Simulation summary

According to PET-OMAD-S (machine-learned potential), the (001) surface of CrB-type SrSi in Cmcm (4.1 Å film) has an E_surf of 0.70 J/m^2.